Simulation summary

Compound	Symmetry	Method	Lowest optical phonon frequency [cm⁻¹]	Highest Γ-point phonon frequency including LO–TO splitting [cm⁻¹]
Hg3Ta2(SO4)F10	Fdd2	r2SCAN+rVV10	27	1224
cadmium hexafluorozirconate (CdZrF6)	R-3	r2SCAN+rVV10	89	633